DFT results

InSn$_3$Te$_4$ (P4/mmm), neutral vacant In site (Va$_{In}$), 32-site supercell | hybrid DFT (HSE06) | DOS near E$_F$ (about ±0.4 eV): 0.198 states/eV per atom
CoNiAl$_6$ (P$\bar{6}$m2) | DFT (LDA) | DOS near E$_F$ (about ±0.4 eV): 0.351 states/eV per atom
Zr$_2$Ni$_4$GaSb (P$\bar{3}$m1), neutral vacant Sb site (Va$_{Sb}$), 32-site supercell | r2SCAN+rVV10 | DOS near E$_F$ (about ±0.4 eV): 0.538 states/eV per atom
Ir$_3$Cu (P4/mmm), neutral vacant Cu site (Va$_{Cu}$), 32-site supercell | hybrid DFT (HSE06) | DOS near E$_F$ (about ±0.4 eV): 0.614 states/eV per atom
Ta$_2$CuAl$_5$ (P4/mmm), neutral vacant Ta site (Va$_{Ta}$) (next to 12 Al), 32-site supercell | DFT (PBEsol) | DOS near E$_F$ (about ±0.4 eV): 0.451 states/eV per atom
WSiC2 (R3m), neutral C vacancy (4-fold site), 28-atom cell | LAK | DOS near E$_F$ (about ±0.4 eV): 0.358 states/eV per atom
Ti$_3$CN$_2$ (P4/nmm) | DFT (PBEsol) | DOS near E$_F$ (about ±0.4 eV): 0.339 states/eV per atom | Voigt–Reuss–Hill shear modulus: 205.2 GPa | Young's modulus (Voigt–Reuss–Hill average): 498.1 GPa | elastic tensor component C$_{11}$: 548.5 GPa | elastic tensor component C$_{12}$: 189.4 GPa | elastic tensor component C$_{13}$: 131.6 GPa
Ca$_2$Mg$_{25}$Sc$_{18}$Ru$_9$ (Pm), dopants on mutually distant sites | HSE12s | DOS near E$_F$ (about ±0.4 eV): 0.356 states/eV per atom